In₁₄Cd₉GeS₃₂(100) surface (#12); r2SCAN meta-GGA; surface energy: 0.58 J/m2
Be₂GeTe₄(112) surface (#112); r²SCAN+rVV10; surface energy: 0.46 J/m2
Al₂Ga₃Zn₄CsTe₃Se₉(110) surface (#1); r²SCAN+rVV10 (remark: may be polar); surface energy: 0.57 J/m2
WZr₁₅O₉N₁₆(404̄1) surface (#146); DFT (PBEsol); surface energy: 1.23 J/m2
Se₅S(21̄0) surface (#1); r²SCAN+rVV10; surface energy: 0.21 J/m2
strontium hafnium titanium oxide Sr₂HfTiO₆ (#14), (211̄) face; r2SCAN meta-GGA; surface energy: 1.27 J/m2
titanium tantalum gold carbide Ti₆Ta₃Au₄C₆ (#166), (0001) face; r2SCAN meta-GGA; surface energy: 0.91 J/m2
Hf-Fe-Co compound HfFeCo₂ (#123), (102) face; r2SCAN meta-GGA; surface energy: 2.35 J/m2
lutetium pyrogermanate(100) surface (#62); r2SCAN meta-GGA; surface energy: 0.99 J/m2
La₇Ti₈Sb₈O₄₈B(112̄0) surface (#143); r2SCAN meta-GGA; surface energy: 1.15 J/m2
Ni4ZnGa6Ge2 (R-3m), (12-32) surface, no spin; r2SCAN meta-GGA; surface energy: 0.99 J/m2
barium copper zinc silicide Ba₄CuZn₃Si₁₉ (#161), (101̄1) face; r2SCAN meta-GGA; surface energy: 0.96 J/m2
iron cobalt silicide Fe₃CoSi₄ (#146), (21̄1̄3) face; r2SCAN meta-GGA; surface energy: 2.31 J/m2
La3BeCN2 (P4/mmm), (211) surface; r2SCAN meta-GGA; surface energy: 0.93 J/m2
manganese scandium aluminum oxide Mn₂Sc₃AlO₈ (#212), (210) face; r2SCAN meta-GGA; surface energy: 1.60 J/m2
MgV₂O₆·2H₂O(001) surface (#12); r²SCAN+rVV10; surface energy: 0.71 J/m2
Si₅C₅H₂(112̄0) surface (#156); r²SCAN+rVV10; surface energy: 2.83 J/m2
LaScSb (I4/mmm), (001) surface; r2SCAN meta-GGA; surface energy: 0.65 J/m2
ordered Ge₀.₇₅Si₀.₂₅(101̄0) surface (#156); r²SCAN+rVV10 (remark: may be polar); surface energy: 1.20 J/m2
tungsten phosphide(103) surface (#109); r2SCAN meta-GGA; surface energy: 1.83 J/m2
Er₃As₅O₁₂(102̄) surface (#1); r2SCAN meta-GGA; surface energy: 0.75 J/m2
Zn₁₂Mg₁₂Tl₂Te₁₃Se₁₃(112̄0) surface (#146); r2SCAN meta-GGA (remark: may be polar); surface energy: 0.47 J/m2
lithium praseodymium tantalum oxide LiPr₂TaO₆ (#14), (101̄) face; r2SCAN meta-GGA; surface energy: 1.05 J/m2
Cr₃BO₆(110) surface (#62); r2SCAN meta-GGA; surface energy: 1.80 J/m2
ScHfSi2 (Amm2), (110) surface; r2SCAN meta-GGA; surface energy: 1.51 J/m2
ordered Hf₀.₅Ti₀.₅N(101̄1) surface (#194); r2SCAN meta-GGA; surface energy: 2.17 J/m2
AgBa₄Na₃Te₄F₄(102) surface (#111); r²SCAN+rVV10; surface energy: 0.56 J/m2
thallium silver sulfide TlAg₄₇S₂₄ (#6), (111) face; r2SCAN meta-GGA (remark: perhaps lowered by a distortion); surface energy: 0.38 J/m2
Zn₂AsCl(101) surface (#122); r²SCAN+rVV10; surface energy: 0.44 J/m2
PbIn₆HfB₈O₂₄(0001) surface (#148); r2SCAN meta-GGA; surface energy: 1.00 J/m2
Zn₂Mg₉As₄Te₅(011̄5) surface (#166); r²SCAN+rVV10 (remark: may be polar); surface energy: 0.71 J/m2
Ga₄As₂O₉(121) surface (#53); r2SCAN meta-GGA; surface energy: 0.88 J/m2